Formula, Space group, Method, Cell volume per atom [Å³ per atom]
rhombohedral Pd₅Sn, No. 155, PET-OMat-S (machine-learned potential), 16.1